Simulation summary

| Crystal | Symmetry | Theory | Result |
|---|---|---|---|
| C8H16N4O2 | P21/c | r2SCAN+rVV10 | electron mass (at 6° from [101]) 0.62 m_e; electron mass (along b) 1.1 m_e; electron mass (at 8° from [10−1]) 2.4 m_e |
| Ca4BiO(PO4)3 | P2_1/m, no. 11 | r2SCAN with spin–orbit coupling | valence spin splitting 0.00 meV; valence spin splitting coefficient α 0.00 eV Å; conduction spin splitting 0.00 meV; conduction spin splitting coefficient α 0.00 eV Å |
| Nb2VRu3 | Pmma | r2SCAN meta-GGA | interband ε2 (3 eV) 30; interband ε2 (5 eV) 14 |
| HfNiAu | I4mm, no. 107 | r2SCAN meta-GGA | resistivity times mean free path along worst axis 19.6 ×10⁻¹⁶ Ω m² |
| PaSb2 | P4/nmm | r2SCAN+rVV10 | states at the Fermi level 0.78 per eV per atom |
| RbFeSeS | C2/m, no. 12 | r2SCAN+rVV10 | field gradient Vzz (Rb) 2.93 ×10²¹ V/m²; field gradient's asymmetry (Rb) 0.18; quadrupole coupling size (Rb) 9.45 MHz; highest NQR line (Rb) 4.75 MHz; field gradient Vzz (Fe) -2.27 ×10²¹ V/m²; field gradient's asymmetry (Fe) 0.76 |
| β-mercury tetraborate | - | r2SCAN meta-GGA | shear modulus 89.0 GPa; Young's modulus 221 GPa; Poisson ratio 0.24; density 6.01 g/cm³; hydrostatic bulk modulus 143 GPa; universal anisotropy index 1.1 |
| Fe3Pt | Immm, no. 71 | r2SCAN meta-GGA | sizes of spin moments (with spin-orbit coupling, Fe) 3.00 μB; sizes of spin moments (with spin-orbit coupling, Pt) 0.53 μB; net spin moment (with spin-orbit coupling) 9.18 μB per formula unit |
| Ti2SnTaO8 | Cmmm, no. 65 | r2SCAN+U shifted to the HSE06 gap | calculated onset above band gap 0.00 eV; onset of direct absorption at 10 per μm 1.20 eV; efficiency of an ideal solar cell 0.5 μm thick by direct absorption 31.6 % |
| Ti2AgAu | P4mm, no. 99 | r2SCAN meta-GGA | mean Bader basin volume (Ti) 13.1 Å³; mean Bader basin volume (Ag) 19.1 Å³; mean Bader basin volume (Au) 21.9 Å³ |
| Sr2MgGa3Sn4 | P-4m2, no. 115 | r2SCAN meta-GGA | resistivity times mean free path along worst axis 92.3 ×10⁻¹⁶ Ω m² |
| YPSe2S2 | P-1, no. 2 | r2SCAN with spin–orbit coupling | r2SCAN gap with the coupling 1.78 eV |
| Sc6Ru5Si | Cmmm | r2SCAN meta-GGA | wavelength (dip in reflectance) 460 nm; reflectance (dip in reflectance) 41 % |
| BaCuSb2Te4 | Cmcm, no. 63 | r2SCAN+rVV10 | electrons per atom (filled shells, Ba 5p) 6.0; band centre from the Fermi level (filled shells, Ba 5p) -14.39 eV; electrons per atom (filled shells, Cu 3d) 9.8; band centre from the Fermi level (filled shells, Cu 3d) -2.87 eV; electrons per atom (filled shells, Sb 5s) 1.9; band centre from the Fermi level (filled shells, Sb 5s) -9.37 eV |
| Ba3Tc2O7 | I4/mmm | r2SCAN meta-GGA | calculated least direct gap 1.59 eV |
| Ba4PdPt3 | Pmm2, no. 25 | r2SCAN meta-GGA | formation energy -0.8 eV per atom |
| SrTcF6 | R-3m, no. 166 | r2SCAN meta-GGA | mean Bader basin volume (Sr) 16.8 Å³; mean Bader basin volume (Tc) 10.4 Å³; mean Bader basin volume (F) 13.3 Å³ |
| RbTlV2Cl8 | R-3, no. 148 | r2SCAN+U+rVV10 | electron density of states mass 11 m_e; effective density of conduction states at 300 K 9.1e+20 per cm³; distance to the next conduction band of its spin 0.00 eV; distance to the conduction bottom of the other spin 0.86 eV; hole mass 5.4 m_e; hole density of states mass 6.7 m_e |
| In2PaCl6 | P2_1/c, no. 14 | r2SCAN+rVV10 | electron density of states mass 13 m_e; effective density of conduction states at 300 K 1.2e+21 per cm³; distance to the next conduction band of its spin 0.00 eV; hole density of states mass 17 m_e; effective density of valence states at 300 K 1.7e+21 per cm³; distance to the next valence band of its spin 1.75 eV |
| Ba2MnTeSe2 | Pnma | r2SCAN+rVV10 | gap slope with pressure -61.7 meV/GPa; calculated gap slope with log volume 2.43 eV; calculated least direct gap slope with log volume 2.43 eV; log moment slope with log volume 0.10; hydrostatic bulk modulus 39.4 GPa |
| FePd8Au2 | C2/m, no. 12 | r2SCAN meta-GGA | shear modulus 52.4 GPa; Young's modulus 143 GPa; Poisson ratio 0.37; density 12.9 g/cm³; hydrostatic bulk modulus 178 GPa; universal anisotropy index 1.5 |
| BaAgMgF6 | C2/m | r2SCAN shifted to the HSE06 gap | onset of direct absorption at 1 per μm 3.10 eV; calculated onset above band gap 0.07 eV; onset of direct absorption at 10 per μm 3.10 eV; direct absorption at 589 nm 0.00 per μm; efficiency of an ideal solar cell 0.5 μm thick by direct absorption 2.5 % |
| Ca3Ga2Si2 | C2/m, no. 12 | r2SCAN meta-GGA | mean Bader charge (Ca) 1.37 e; mean Bader charge (Ga) -0.78 e; mean Bader charge (Si) -1.27 e |
| Pt5CdGe | P4/mmm, no. 123 | r2SCAN meta-GGA | plasma frequency 5.34 eV; rms Fermi velocity 5.25 ×10⁵ m/s; resistivity times mean free path 10.4 ×10⁻¹⁶ Ω m²; lowest plasma frequency 5.01 eV; highest plasma frequency 5.50 eV; resistivity times mean free path along best axis 10.3 ×10⁻¹⁶ Ω m² |
| InGa2Se4 | P-42m, no. 111 | r2SCAN+rVV10 | interband ε2 (3 eV) 3.3; interband ε2 (5 eV) 7.6 |
| Cd(BrO3)2·2H2O | P2_12_12_1, no. 19 | r2SCAN+rVV10 shifted to the HSE06 gap | refractive index at long wavelengths 1.80; electronic permittivity 3.25; refractive index at 589 nm 1.83; birefringence at long wavelengths 0.103; birefringence at 589 nm 0.110; Abbe number 38 |
| Au5Zn3 | P4/mmm | r2SCAN meta-GGA | interband ε2 (0.5 eV) 73; interband ε2 (0.75 eV) 52; interband ε2 (1 eV) 35; interband ε2 (1.25 eV) 19; interband ε2 (1.5 eV) 11; interband ε2 (2 eV) 6.3 |
| Rh2Al5 | P6_3/mmc, no. 194 | r2SCAN meta-GGA | permittivity at 633 nm (ε1) 7.4; permittivity at 633 nm (ε2) 22 |
| Ba2SrAg | P2_12_12_1, no. 19 | r2SCAN meta-GGA | nearest neighbours (Sr–Ag) 3.28 Å; nearest neighbours (Ba–Ag) 3.40 Å |
| Y8GeTe4S3 | R-3m, no. 166 | r2SCAN+rVV10 | shear modulus 47.8 GPa; Young's modulus 119 GPa; Poisson ratio 0.24; density 5.68 g/cm³; hydrostatic bulk modulus 77.3 GPa; universal anisotropy index 1.0 |
| ZnMnIn4Se8 | P-4, no. 81 | r2SCAN+rVV10 | quadrupole coupling size (Mn) 4.33 MHz; highest NQR line (Mn) 1.30 MHz |
| Na2PaTe3 | C2/m, no. 12 | r2SCAN+rVV10 | calculated band gap 0.9 eV |